bare monoclinic ZrO2(-111) substrate, ordered monolayer of the sulfonic acid C8H18O3S (R-SO3H → RSO3* + H*, R = octyl, H* on a surface anion), packing density 2.25 molecules/nm², 1 per supercell / BEEF-vdW on rev-vdW-DF2 geometries (remark: this kind of calculation missed its lab check; such changes were mostly too negative) / ΔΦ (vacuum level shift, no band bending) -1.03 eV
clean Ru(0001), ordered monolayer of the phosphonic acid C8H19O3P (R-PO(OH)2 → RPO3* + H2, R = octyl), packing density 3.17 molecules/nm², 1 per supercell / BEEF-vdW on rev-vdW-DF2 geometries (remark: this kind of calculation missed its lab check; such changes were mostly too negative) / WF shift vs. uncoated substrate -0.76 eV
bare Mo(110), ordered monolayer of the alcohol C18H38O (R-OH → RO* + ½ H2, R = octadecyl), 4.77 molecules per nm², 1 per cell / rev-vdW-DF2 (remark: this kind of calculation missed its lab check; such changes were mostly too negative) / WF shift vs. uncoated substrate -2.11 eV
clean W(110), ordered monolayer of the thiol C7H8S (R-SH → RS* + ½ H2, R = benzyl), packing density 4.72 molecules/nm², 2 per supercell / r2SCAN+rVV10 on rev-vdW-DF2 geometries (remark: this kind of calculation missed its lab check; such changes were mostly too negative) / WF shift vs. uncoated substrate -1.69 eV
β-Si3N4(0001) substrate with 6.0 OH sites/nm² and 6.0 NH sites/nm², ordered monolayer of the silanetriol C18H40O3Si (O-H* + R-Si(OH)3 → O-Si(OH)2R* + H2O, R = octadecyl), packing density 4 molecules/nm², 2 per supercell / BEEF-vdW on rev-vdW-DF2 geometries (remark: this kind of calculation missed its lab check; such changes were mostly too negative; the silanes aren't cross-linked) / ΔΦ (vacuum level shift, no band bending) -1.39 eV
clean Cu(111), ordered monolayer of the phosphonic acid C11H25O3P (R-PO(OH)2 → RPO3H* + ½ H2, R = undecyl), packing density 4.55 molecules/nm², 1 per supercell / rev-vdW-DF2 (remark: this kind of calculation missed its lab check; such changes were mostly too negative) / WF shift vs. uncoated substrate -1.04 eV
clean Ta(110), ordered monolayer of the carboxylic acid C19H38O2 (R-COOH → RCOO* + ½ H2, R = octadecyl), packing density 5.21 molecules/nm², 2 per supercell / BEEF-vdW on rev-vdW-DF2 geometries (remark: this kind of calculation missed its lab check; such changes were mostly too negative; a carboxylate has bent over, and binds through its carbon too) / WF shift vs. uncoated substrate -1.46 eV
bare anatase TiO2(101), ordered monolayer of the sulfonic acid C6H6O3S (R-SO3H → RSO3* + H*, R = phenyl, H* on a surface anion), 3.45 molecules per nm², 2 per cell / r2SCAN+rVV10 on rev-vdW-DF2 geometries (remark: this kind of calculation missed its lab check; such changes were mostly too negative) / ΔΦ (vacuum level shift, no band bending) -1.12 eV
hydroxylated α-Al2O3(0001) slab with 15.3 bridging OH per nm² of surface, ordered monolayer of the aminosilane C15H35NSi (O-H* + R-SiMe2(NMe2) → O-SiMe2R* + HNMe2, R = undecyl), packing density 2.56 molecules/nm², 2 per supercell / BEEF-vdW on rev-vdW-DF2 geometries (remark: this kind of calculation missed its lab check; such changes were mostly too negative) / ΔΦ (vacuum level shift, no band bending) 0.30 eV
bare (100)-oriented TiN surface, ordered monolayer of the thiol C11H24OS (R-SH → RS* + ½ H2, R = 11-hydroxyundecyl), packing density 3.2 molecules/nm², 2 per supercell / r2SCAN+rVV10 on rev-vdW-DF2 geometries (remark: this kind of calculation missed its lab check; such changes were mostly too negative) / WF shift vs. uncoated substrate 1.18 eV
bare Ag(111), ordered monolayer of the thiol C6H6S (R-SH → RS* + ½ H2, R = phenyl), 3.97 molecules per nm², 2 per cell / BEEF-vdW on rev-vdW-DF2 geometries (remark: this kind of calculation missed its lab check; without the metal adatoms that real thiolates bind; such changes were mostly too negative) / WF shift vs. uncoated substrate -0.33 eV
H-terminated Si(111) (one H per surface Si atom), ordered monolayer of the alkene C12H7F17 (Si-H* + R-CH=CH2 → Si-CH2CH2R*, R = 1H,1H,2H,2H-perfluorodecyl), packing density 2.61 molecules/nm², 1 per supercell / r2SCAN+rVV10 on rev-vdW-DF2 geometries (remark: this kind of calculation missed its lab check; such changes were mostly too negative) / ΔΦ (vacuum level shift, no band bending) 0.54 eV
clean Au(111), ordered monolayer of the phosphonic acid C12H27O3P (R-PO(OH)2 → RPO3* + H2, R = dodecyl), packing density 4.58 molecules/nm², 1 per supercell / r2SCAN+rVV10 on rev-vdW-DF2 geometries (remark: this kind of calculation missed its lab check; such changes were mostly too negative; without the herringbone reconstruction) / WF shift vs. uncoated substrate 0.29 eV
bare monoclinic HfO2(-111) substrate, ordered monolayer of the carboxylic acid C12H24O2 (R-COOH → RCOO* + H*, R = undecyl, H* on a surface anion), packing density 2.29 molecules/nm², 1 per supercell / rev-vdW-DF2 (remark: this kind of calculation missed its lab check; such changes were mostly too negative) / ΔΦ (vacuum level shift, no band bending) -1.46 eV
bare monoclinic WO3(001) substrate, ordered monolayer of the thiol C10H5F17S (R-SH → RS* + H*, R = 1H,1H,2H,2H-perfluorodecyl, H* on a surface anion), packing density 3.69 molecules/nm², 2 per supercell / optB88-vdW on rev-vdW-DF2 geometries (remark: this kind of calculation missed its lab check; such changes were mostly too negative; protons moved, so the layer isn't quite the equation's product) / ΔΦ (vacuum level shift, no band bending) -0.46 eV
bare Co(0001), ordered monolayer of the phosphonic acid C11H25O3P (R-PO(OH)2 → RPO3H* + ½ H2, R = undecyl), 3.17 molecules per nm², 1 per cell / BEEF-vdW on rev-vdW-DF2 geometries (remark: this kind of calculation missed its lab check; such changes were mostly too negative) / WF shift vs. uncoated substrate -0.87 eV